| formula | system | functional | remark | result |
|---|---|---|---|---|
| amorphous SiO2 bearing 4.1 OH groups per square nanometer | Si atom (in C3H7Cl2Si; bonded to C and 2 Cl, and to O of the surface) of the adsorbed product of the step O-H* + Si(nPr)Cl3 → O-Si(nPr)Cl2* + HCl, adsorption density 0.69 nm⁻² | r²SCAN on r²SCAN+rVV10 geometries | one small patch, and a learned potential made the glass; the surface is metastable, as it has a lower form; the product may have lower forms | Q_Bader of Si (ground state) 2.93 e; Bader charge on Si in the core-hole state, including the charge of the hole 2.41 e; extra electrons in the adsorbate's Bader volumes with the core hole relative to the ground state (overestimate of charge transfer) 0.21 |
| the gas-phase reaction SiBr(CH3)3 → Si(CH2)(CH3)2 + HBr | - | transition-state theory on r²SCAN-D4//PBE0-D3(BJ) with Lindemann falloff | the same calculation in ωB97M-V missed its lab check on main-group rates; the saddle lies below the separated products | base-10 logarithm of the reaction rate constant in s⁻¹ at 300 °C in N2 at 100 Pa -12.0 |